DFT results

formula  symmetry  method  density [g/cm³]  mean distance to the nearest neighbour [Å]  lattice constant a [Å]  lattice constant b [Å]  lattice constant c [Å]  mean distance from the Se site to its 2 nearest neighbours [Å]
C17H10N5O8Se4  P-1  rVV10  2.286  1.253  9.393  11.14  11.81  1.896